F/Al(111) at a coverage of 14.5 atoms/nm², recoil ejection of F from the surface, single trajectory, topmost F bonded to 1 surface Al atom and given 8.851 eV of kinetic energy along the outward normal, 0.83 nm² supercell, T = 0 K
functional: r2SCAN molecular dynamics
rise of the F (at 5.89 fs): 0.54 Å
rise of the F (at 12.73 fs): 1.07 Å
rise of the F (at 19.51 fs): 1.50 Å
rise of the F (at 29.21 fs): 2.03 Å
rise of the F (at 40.44 fs): 2.55 Å
rise of the F (at 52.71 fs): 3.06 Å

GaN(0001), with three F for every four top Ga atoms, recoil ejection of F from the surface, kick along the outward normal to the F atom, which has 2 F-Ga bonds to the surface and lies 0.50 Å below the highest atom, 1.05 nm² cell at 0 K, one trajectory after a recoil of 6.17 eV
functional: r2SCAN molecular dynamics
rise of the F (at 6.99 fs): 0.54 Å
rise of the F (at 14.96 fs): 1.07 Å
rise of the F (at 22.93 fs): 1.51 Å
rise of the F (at 34.74 fs): 2.04 Å
rise of the F (at 49.34 fs): 2.57 Å

fluorinated bixbyite In2O3(111), with 10.1 F per nm², recoil ejection of F from the surface, kick along the outward normal to the F atom, which has 2 F-In bonds to the surface and lies 0.39 Å below the highest atom, 1.78 nm² cell at 0 K, one trajectory after a recoil of 5.52 eV
functional: r2SCAN molecular dynamics
rise of the F (at 7.39 fs): 0.54 Å
rise of the F (at 15.84 fs): 1.07 Å
rise of the F (at 24.3 fs): 1.51 Å
rise of the F (at 36.74 fs): 2.03 Å
rise of the F (at 51.71 fs): 2.55 Å
rise of the F (at 68.7 fs): 3.07 Å

F/Mo(110) at a coverage of 14.3 atoms/nm², recoil ejection of F from the surface, single recoil event of 5.598 eV, outermost F knocked outward at 0° to the surface normal, 2 F-Mo bonds to the substrate, 0.84 nm² supercell at 0 K
functional: r2SCAN molecular dynamics
rise of the F (at 7.41 fs): 0.54 Å
rise of the F (at 16.27 fs): 1.06 Å
rise of the F (at 25.51 fs): 1.50 Å
rise of the F (at 39.66 fs): 2.03 Å
rise of the F (at 56.27 fs): 2.57 Å